Computed values

Compound & System & Method & Remark & Result \\
\hline
aqueous reaction Si(NH$_2$)$_2$(OH)-NHSiH$_3$ + HF + H$_3$O⁺ (Si–N cleavage, silicon nitride cluster model) & 3 further explicit waters, etchant at 1 mol/L, its parts already together, a second alternative to the lowest path found, associative path & LC-ωPBE-D3(BJ)/SMD//B3LYP-D4 & this method missed its lab check; ωB97M-V's Si-N barriers are far below those from measured etch rates & free energy of activation ΔG$_{act}$ (25 °C, max. rise from reactants or any prior minimum) 40.6 kJ/mol \\
aqueous cleavage of the Ge-O bond of GeH(GeH3)2-OH (a cluster model of germanium) by F⁻ & plus 3 explicit H2O, etchant conc. 1 M, proceeding associatively on a path other than the lowest found & ωB97M-V/C-PCM//B3LYP-D4 & this method missed its lab check; rough, as a constrained structure stands in for a saddle & free energy of activation ΔG$_{act}$ (25 °C, max. rise from reactants or any prior minimum) 82.0 kJ/mol \\
aqueous cleavage of the Si-O bond of Si(OH)3-OH by HF with HCl & explicit solvation by 3 extra waters, 1 molar etchant in preassociated form, associative channel & r2SCAN-D4/SMD//B3LYP-D4 & this method missed its lab check & free energy of activation ΔG$_{act}$ (25 °C, max. rise from reactants or any prior minimum) 52.6 kJ/mol; log₁₀(k$_{TST}$/s⁻¹) per bond (25 °C, [preassociated etchant] = 1 M) 3.6 \\
aqueous cleavage of the Si-Si bond of Si(AsH2)(SiH3)(OH)-SiH3 (a cluster model of silicon with arsenic) by water & microsolvated by 3 additional waters, in pure water, associative channel, not the lowest located & PBE0-D3(BJ)/SMD//B3LYP-D4 & this method missed its lab check & free energy of activation ΔG$_{act}$ (25 °C, max. rise from reactants or any prior minimum) 106.1 kJ/mol \\